First-principles data

formula	symmetry	theory	DOS at EF [per eV per atom]
Ba-Ag-In compound Ba₂Ag₂In	C2/m, no. 12	r2SCAN meta-GGA	0.53